Calculated properties

180° domain wall on the (10-10) plane in wurtzite InN, IDB* zigzag inversion domain boundary, +2% biaxial strain perpendicular to the c axis
functional: r2SCAN+rVV10
remark: not checked against measurements; one structure has almost no gap
domain wall energy: 200 mJ/m²
Peierls energy barrier for one-step translation of the whole domain wall: 280.9 mJ/m²

(100)-oriented 180° domain boundary in polar orthorhombic ZrO2, space group Pca2_1, with the tetragonal pattern reversed and the polar layers in register, strained across the polar axis by 0% along a and +3% along b
functional: GGA-PBEsol
remark: not checked against measurements
domain wall energy: 279.9 mJ/m²
energy barrier for rigid translation of the entire wall by one step, O crossing the cation plane: 17.7 mJ/m²
polarization jump across the wall, with O passing through the cation plane: 135.2 μC cm⁻²

(100)-oriented 180° domain boundary in polar orthorhombic HfO2, space group Pca2_1, same tetragonal pattern in both domains, no polar-layer offset, -1.5% strain along a and 0% along b, both perpendicular to the polarization
functional: r2SCAN+rVV10
remark: not checked against measurements
domain wall energy: 273.5 mJ/m²
Eb for whole-wall migration by one step, oxygen staying within its cation tetrahedron: 98.3 mJ/m²
E_crit for rigid DW motion (0 K, O remaining in its cation tetrahedron): 12 MV/cm
polarization discontinuity across the wall, O retained in its cation tetrahedron: 112.6 μC cm⁻²
expansion normal to the domain wall: 2 pm

(010)-oriented 180° domain boundary in polar orthorhombic Hf0.944Ti0.056O2, space group Pca2_1, tetragonal mode unchanged in sign across the wall, no offset between polar layers, one random occupation of a 216-site cell
functional: r2SCAN on r2SCAN+rVV10 geometries
remark: not checked against measurements
domain wall energy: 340 mJ/m²
mean barrier for the wall to move one step, held flat (with oxygen staying in its cation tetrahedron): 80 mJ/m²

the 180° domain wall on (100) in polar orthorhombic (Pca21) Hf0.5Zr0.5O2, with the tetragonal pattern reversed and the polar layers in register, cations ordered in planes that alternate along c
functional: r²SCAN
remark: not checked against measurements
domain wall energy: 282.7 mJ/m²
Eb for whole-wall migration by one step, oxygen staying within its cation tetrahedron: 922.0 mJ/m²
polarization discontinuity across the wall, O retained in its cation tetrahedron: 103.7 μC cm⁻²

180° domain wall on the (11-20) plane in wurtzite Zn0.917Ca0.083O, inversion domain boundary of armchair type, one random atomic arrangement on 240 sites, no configurational averaging
functional: PBEsol on r2SCAN+rVV10 geometries
remark: not checked against measurements
domain wall energy: 165 mJ/m²
mean energy barrier for one-step propagation of a planar domain wall: 111 mJ/m²

180° domain wall on the (10-10) plane in wurtzite LiI, IDB* polarity boundary, zigzag orientation
functional: RPA@r2SCAN on r2SCAN+rVV10 geometries
remark: not checked against measurements; in a short cell, with convergence untested
domain wall energy: 28 mJ/m²
Peierls energy barrier for one-step translation of the whole domain wall: 61.0 mJ/m²

the 180° domain wall on (11-20) in wurtzite ZnS, the armchair inversion boundary
functional: LDA on r2SCAN+rVV10 geometries
remark: not checked against measurements
domain wall energy: 209.7 mJ/m²
Peierls energy barrier for one-step translation of the whole domain wall: 150.2 mJ/m²

(010)-oriented 180° domain boundary in polar orthorhombic Hf0.125Zr0.875O2, space group Pca2_1, Pbca-type wall with reversal of the tetragonal pattern, polar layer facing polar layer, one random supercell of 168 sites
functional: PBEsol on r2SCAN+rVV10 geometries
remark: not checked against measurements
domain wall energy: -12 mJ/m²
mean barrier for the wall to move one step, held flat (with oxygen staying in its cation tetrahedron): 483 mJ/m²

180° domain wall on the (10-10) plane in wurtzite Al0.833Ga0.167N, inversion domain boundary of zigzag IDB* type, one randomly generated alloy arrangement with 216 sites
functional: r2SCAN+rVV10
remark: not checked against measurements
domain wall energy: 274 mJ/m²
mean energy barrier for one-step propagation of a planar domain wall: 563 mJ/m²

180° domain wall on the (31-40) plane in wurtzite AlN, IDB* wall with one kink per 3.5 unit cells, moving by kink propagation, +4% biaxial strain in the basal plane
functional: r²SCAN
remark: not checked against measurements
domain wall energy: 221.6 mJ/m²
Peierls energy barrier for one-step translation of the whole domain wall: 95.9 mJ/m²
polarization change across the domain wall: 232.7 μC cm⁻²

(100)-oriented 180° domain boundary in polar orthorhombic Hf0.75Ce0.25O2, space group Pca2_1, with the tetragonal pattern kept and the polar layers shifted by half a cell, cations ordered with one Ce in each 12-atom cell
functional: r2SCAN+rVV10
remark: not checked against measurements; the cell's two walls may interact
domain wall energy: 281.2 mJ/m²
Eb for whole-wall migration by one step, oxygen staying within its cation tetrahedron: 48.4 mJ/m²
E_crit for rigid DW motion (0 K, O remaining in its cation tetrahedron): 3.3 MV/cm